Calculated properties

Task: estimate the PBEsol ΔSCF on r²SCAN+rVV10 geometries result for a surface Ru atom (bonded to 6 Al and 4 Ru, and to 3 C of the adsorbate; 0.2 Å above the adsorbate-free surface's top heavy atom) beside reacted MgCp2 (split into C5H5Mg (on Al and Ru) and C5H5 (on Ru)) on pristine RuAl(110) (adsorbate coverage of 1.00 per nm²) (remark: its lab check passed, but had no case like this; its calibration, in a metal, may not carry over; other products may be lower).
Answer: Ru 3d5/2 core-electron binding energy (CEBE) from E_F on a scale anchored to one measured line 279.29 eV

Task: estimate the r²SCAN ΔSCF on r²SCAN+rVV10 geometries result for a surface Ru atom (bonded to H and 9 Ru; level with the adsorbate-free surface's top heavy atom; one of 3 alike) beside adsorbed atomic H on uncovered (0001) face of ruthenium (adsorbate coverage of 0.99 per nm²).
Answer: Ru 3d5/2 core-electron binding energy (CEBE) from E_F on a scale anchored to one measured line 279.68 eV, Ru 3d5/2 BE shift from the substrate signal -0.31 eV, initial-state contribution to the substrate-referenced ruthenium 3d5/2 binding-energy shift -0.25 eV and final-state term of ΔE_B(Ru 3d5/2) relative to the substrate peak -0.06 eV